According to r²SCAN+rVV10, the reaction [C5H5N]* + Ru(dmbd)(CO)3 → [C5H5N]Ru(dmbd)(CO)2* + CO (Ru(dmbd)(CO)3 = tricarbonyl(2,3-dimethylbutadiene)ruthenium) at a full inhibitor layer of pyridine (bound by pyridine → pyridine*; 2.5 per nm²) on clean Ru(0001) (surface cell area 1.57 nm²) (remark: not checked against measurements; from a constrained structure, not a true saddle) has a saddle-point energy relative to the isolated reactants of 0.84 eV and an E$_{a}$ from the adsorbed state of 1.60 eV.
According to RPBE + a Boltzmann size-effect model, Hf2Si (I4/mcm) (averaged over orientations, single crystal with fully diffuse surfaces) (remark: not checked against measurements; its bulk resistivity comes from a calculation that missed its lab check) has a 295 K resistivity of a square nanowire, 5 nm × 5 nm cross-section of 85.2 μΩ-cm, a 295 K resistivity of a square nanowire, 10 nm × 10 nm cross-section of 58.1 μΩ-cm, a 295 K resistivity of a square nanowire, 20 nm × 20 nm cross-section of 44.2 μΩ-cm and a 295 K resistivity of a square nanowire, 50 nm × 50 nm cross-section of 36.2 μΩ-cm.
According to r²SCAN+rVV10, intact Ge–Ge bond close to the GeO$_{2}$/Ge(001) interface (1.1 Å into the Ge from interface 1, total charge 0, reaction: Ge-Ge + HF → Ge-F + H-Ge) (remark: one path at one site in one model; more than one step, with one saddle converged; not checked against measurements) has an energy at the top of the minimum-energy path relative to the unreacted neutral site and isolated HF of 2.04 eV.
According to ωB97X-D3(BJ), gaseous InMe (name: methylindium) has a charge on the In atom from Hirshfeld population analysis (HPA) of 0.28 e and a net Hirshfeld charge on the Me ligand of -0.28 e.
At the RPBE//rev-vdW-DF2 level, the reaction Al(N(CH3)2)Cl2* → Al(N(CH3)2)Cl* + Cl* on Al/Ir-terminated IrAl(110) (remark: this method puts whole depositions too far uphill) shows a ΔE$_{r}$ (each adsorbed species calculated separately) of -0.05 eV.
According to r2SCAN, the Σ3 (111)[1-10] symmetric tilt grain boundary in fluorite NiSi2 has a r$_{void}$,max (void center to nearest nucleus) of 2.51 Å.
According to transition-state theory on optB88-vdW//r²SCAN+rVV10, the reaction SiMe3(NMe2) → SiMe3* + NMe2* (SiMe3(NMe2) = (dimethylamino)trimethylsilane) on clean Cu(110) (10 Pa gas pressure, 1.08 nm² cell) (remark: r2SCAN+rVV10 missed its lab check on sticking probabilities; a lower path may exist; the product can fall back, so it assumes a further step that takes 1 s; with estimated vibrations) has a base-10 logarithm of the per-site net rate in s⁻¹ at 150 °C, assuming no competing reactions of -8.1, a base-10 logarithm of the per-site net rate in s⁻¹ at 250 °C, assuming no competing reactions of -7.3, a base-10 logarithm of the per-site net rate in s⁻¹ at 350 °C, assuming no competing reactions of -8.4 and a base-10 logarithm of the per-site net rate in s⁻¹ at 450 °C, assuming no competing reactions of -9.3.
At the a collision-limit estimate on r²SCAN-D4//PBE0-D3(BJ) level, the gas-phase reaction [GaI]2 → 2 GaI (remark: not checked against measurements) shows an upper bound on log10(k∞/s⁻¹) at 200 °C of 8.4, an upper bound on log10(k∞/s⁻¹) at 300 °C of 9.7 and an upper bound on log10(k∞/s⁻¹) at 400 °C of 10.7.
According to rev-vdW-DF2, CH$_{4}$ adsorbed on the Co(0001) surface (remark: this method missed its lab check) has a binding energy to the surface (negative if bound) of -0.13 eV.
At the HSE06 level, Ga on Si's site next to interstitial Mn in diamond cubic Si (Fd-3m) (in its lowest form at each charge) shows a relaxation volume of the defect with charge +1, electron chemical potential at the VBM of 13.0 Å³, a relaxation volume for q = +1, E$_{F}$ at the CBM of 10.1 Å³, a sensitivity of the defect formation energy to biaxial tensile strain in the (001) plane, charge state +1, electron chemical potential at the VBM of -100 meV/%, a strain derivative of the defect formation energy for uniaxial stress along [110] (tensile strain positive), charge state +1, E$_{F}$ at the VBM, minimum over defect orientations of -52 meV/% and a max ∂E$_{form}$/∂ε for [110] uniaxial stress, tension positive, maximum taken over orientations, charge state q = +1, ε$_{F}$ = VBM of -41 meV/%.
According to r2SCAN, Cl_i in a-InGaZnO$_{4}$ (quench rate 3 K/ps) (charge -1, as a chloride ion, with Cl bonded to Zn at 2.29 Å, Zn at 2.46 Å) (remark: a learned potential made the glass) has a highest harmonic frequency from a partial Hessian of the defect atoms only of 258 1/cm and a Bader charge on that Cl atom of -0.66 e.
According to r2SCAN, interstitial Si in beta-Si3N4 (P63/m) (in its lowest form at each charge) (remark: not checked against measurements) has a relaxation volume of the defect with charge +1, electron chemical potential at the VBM of 4.6 Å³ and a relaxation volume for q = +1, E$_{F}$ at the CBM of 6.9 Å³.
According to TASK, an O vacancy near the interface of HfO$_{2}$/SiO$_{2}$ on the (001) surface of Si (interface 2: first SiO$_{2}$/HfO$_{2}$ interface, depth in amorphous HfO$_{2}$: 1.1 Å, nearest neighbors of site: 3 Hf) (remark: one site in one model; not converged with the cell's size; a lower structure may be missing; the same calculation in HSE06 missed its lab check) has a Hubbard U of the defect level, U_eff, with q = +1 as the middle charge state of -0.27 eV.
According to r²SCAN+rVV10, Hf$_{0.5}$Zr$_{0.5}$O$_{2}$ doped with 12.5% W (cation-site basis) in the polar orthorhombic Pca2_1 phase, with 6.25% cation vacancies (cation-site basis) as charge compensation (zero external stress, single Zr$_{14}$Hf$_{12}$W$_{4}$O$_{64}$ SQS cell, concerted ferroelectric switching by O migration across the cation layers via Pbcm) (remark: the polar phase is strongly distorted) has an average anion displacement relative to the cations of 0.870 Å and an effective anion charge averaged over the switching path of -2.06 e.
According to r2SCAN, ZrO$_{2}$ with the monoclinic P21/c structure and 12.5% cationic substitution by C (zero external stress, random alloy modelled by one Zr$_{28}$C$_{4}$O$_{64}$ SQS) (remark: not checked against measurements) has a shortest pseudocubic lattice parameter of 5.164 Å, a b$_{pc}$ (a$_{pc}$ ≤ b$_{pc}$ ≤ c$_{pc}$) of 5.223 Å and a pseudocubic long-axis length of 5.361 Å.
According to rev-vdW-DF2, the reaction MoHCp(CO)3(g) + 3/4 chd(g) → Mo(s) + 3/4 C6H6(g) + CpH(g) + 3/8 CH2CHCCH(g) + 3/2 CO2(g) (chd: 1,3-cyclohexadiene) (remark: this method missed its lab check, putting depositions too far uphill) has a reaction energy from total electronic energies of 0.04 eV, a thermodynamic driving force as ΔG of reaction at 200 °C, each gas at 1 bar of -1.10 eV, a thermodynamic driving force as ΔG of reaction at 300 °C, each gas at 1 bar of -1.34 eV and a thermodynamic driving force as ΔG of reaction at 400 °C, each gas at 1 bar of -1.57 eV.
According to one-shot HSE06 on r²SCAN+rVV10 orbitals and geometries, a vacuum-separated HfO$_{2}$ (100) slab containing 8 cation planes and constructed from the tetragonal structure (space group P42/nmc) (indexing cell 3.6 Å × 3.6 Å × 5.2 Å, H$_{2}$O uptake of 3 per 37 Å² per side) (remark: not checked against measurements; it may have no barrier to the lower form; only metastable) has a ΔE vs. bulk m-phase (P21/c) and free H$_{2}$O at 0 K of 101.8 meV per cation.
At the r2SCAN level, the bcc W(110) / 6 atomic planes of Ta-terminated anti-CdI2-type Ta2N(0001) / bcc W(110) junction (from bottom to top, 9:8:9 cell coincidence, strain no more than 2.1%, close-packed rows aligned) (remark: an idealized interface) shows an interlayer gap between the Ta$_{2}$N and the upper W of 2.35 Å, a closest N-W approach between the Ta$_{2}$N and the upper W of 3.73 Å and a closest Ta-W approach between the Ta$_{2}$N and the upper W of 2.75 Å.
According to r²SCAN-D4//ωB97X-D3(BJ), gaseous Ni(OAc)2 (name: bis(acetato)nickel) (remark: not checked against measurements) has a vertical detachment energy of the anion of 1.90 eV.
At the PBEsol level, the open step along [11-2] on the (111) surface of iridium (Ir) (Fm$\bar{3}$m) (unreconstructed monatomic step, vicinal (354) surface, terrace width 10.8 Å, Ir atom with coordination number 6 (cutoff 3.25 Å)) shows a displacement Δz from the ideal bulk site along the outward normal of the vicinal surface of -0.16 Å, an average relative bond-length change Δd/d$_{bulk}$ of -3.3 % and a mean energy of the filled d states (E$_{F}$ set to zero) of -2.77 eV.
At the DD-r²SCAN level, substitutional Ca on the Al site (Ca$_\text{Al}$) in α-alumina (M$_{tot}$ = 2 μ_B at q = +1, M$_{tot}$ = 1 μ_B at q = 0) (remark: such barriers missed their lab check, and real ones can be far lower) shows a ΔE$_{b}$ for h⁺ capture (Marcus), initial charge state 0 of 0.00 eV.
At the HSE06 on r²SCAN+rVV10 geometries level, polar orthorhombic (Pca21) HfO2 with Te on 6.25% of the cation sites (stress-free, one quasi-random Hf30Te2O64 cell, lowest unconstrained path found for polarization reversal in 32 formula units) (remark: not checked against measurements) shows a polarization reversal barrier of 62.6 meV per formula unit.
According to RPBE//rev-vdW-DF2, SiCl$_{2}$F$_{2}$* dissociation to SiCl$_{2}$F* + F* on Si-terminated IrSi(011) (cell axes ordered b < a < c) (remark: not checked against measurements) has a ΔE$_{r}$ (each adsorbed species calculated separately) of -1.15 eV.
According to r2SCAN, H_i in a-In-Zn-O (In:Zn = 5:1) (charge state q = +1, hydroxyl with r(O–In) = 2.11, 2.15 Å and r(H···O) = 1.71 Å to the next O) (remark: a learned potential made the glass; this method's wavenumbers just missed their lab check) has an O-H stretching frequency in the harmonic approximation of 3119 1/cm, an oxygen–hydrogen bond length of 0.995 Å and a QTAIM charge of H of 0.61 e.
At the harmonic transition-state theory on optB88-vdW//rev-vdW-DF2 level, the reaction Rh(CH3C(O)CHC(CH2)O)(acac)* → Rh(acac)* + CH3C(O)CHC(CH2)O* on Si-terminated MnP-type RhSi(011) (axes b < a < c) (acac: acetylacetonate) (remark: the same calculation in rev-vdW-DF2 missed its lab check on barriers; the surface itself rearranges; the saddle is mainly another motion than the bond's breaking) shows a lg(k$_{fwd}$/s⁻¹) at 200 °C of 10.5, a lg(k$_{fwd}$/s⁻¹) at 300 °C of 10.8, a lg(k$_{fwd}$/s⁻¹) at 400 °C of 11.0 and a base-10 logarithm of the per-site reverse rate constant in s⁻¹ at 300 °C and unit coverages of 0.9.
According to HISS, an O monovacancy (V$_\text{O}$) in monoclinic zirconia (at the O site with 3 Zr neighbors (average distance 2.09 Å), spin moment 0 μB in the +2 charge state and 1 μB in the +1 charge state) (remark: the host also self-traps holes; such values missed their lab check) has a PL band width W(0 K) for hole capture by the +1 state of 0.56 eV.
At the harmonic transition-state theory on rev-vdW-DF2 level, the reaction Rh(cyclo[CH2CHCHCHCHCH])(EtCp)* → Rh(EtCp)* + cyclo[CH2CHCHCHCHCH]* on Rh(211) (remark: this method missed its lab check on barriers; a bond is so stretched that an adsorbate may be little more than its pieces) shows a lg(k$_{fwd}$/s⁻¹) at 200 °C of 9.8, a lg(k$_{fwd}$/s⁻¹) at 300 °C of 10.3 and a lg(k$_{fwd}$/s⁻¹) at 400 °C of 10.7.
At the r²SCAN on HSE06 geometries level, N on O's site next to P on Si's site in α-quartz SiO2 (P3221) (charge -1, spin 1/2, about C1 symmetry, nucleus: P with 1 N at 1.56 Å and 3 O at 1.65 to 1.79 Å, part of the defect and with the most spin) (remark: this charge is never the stable one) shows a local spin population from Voronoi analysis of 0.486 electrons.
According to rev-vdW-DF2, CH$_{3}$I/TaSi$_{2}$(10$\bar{1}$2) (Si-terminated) (remark: this method missed its lab check) has a binding energy to the surface (negative if bound) of -0.60 eV and an E$_{form}$ (ref. CH$_{4}$(g), HI(g), H$_{2}$(g)) of 0.06 eV.
At the PBE0-D3(BJ) level, the gas-phase reaction RuBr4 → RuBr3 + Br (remark: not checked against measurements) shows a bond dissociation enthalpy at 298 K of 197.3 kJ mol⁻¹ and a reaction entropy change at 298 K, 1 bar of 161 J/(mol K).
According to r²SCAN+rVV10, tetragonal (P42/nmc) ZrO2 with Se on 1.56% of the anion sites (σ = 0, Zr$_{32}$O$_{63}$Se supercell) (remark: the tetragonal cell is distorted, and is tetragonal only on average) has a cell volume normalized per cation site of 34.48 Å³.
At the r²SCAN-D4//ωB97X-D3(BJ) level, gaseous IrCl(OH) (name: chloro(hydroxo)iridium) (remark: the doublet is spin-contaminated, so the true gap may differ much) shows a doublet–quartet electronic energy gap (E$_{D}$ − E$_{Q}$) of 0.21 eV.